{"formula": "In-Ga-Zn oxide (amorphous, 1:4:1 metal atomic ratio)", "case": "Ga atom (bonded to 5 O; 3.96 Å from the defect) at an O vacancy (charge +2; the missing O was bonded to 3 Ga; nearest metals Ga at 1.6 Å, Ga at 2.3 Å, Ga at 3.0 Å, Ga at 3.2 Å and Ga at 3.3 Å)", "xc": "LAK on r2SCAN geometries", "remark": "such values missed their lab check; a learned potential made the glass; includes a lasting rearrangement of the glass", "quadrupole coupling C_Q of ⁷¹Ga [MHz]": -22.3}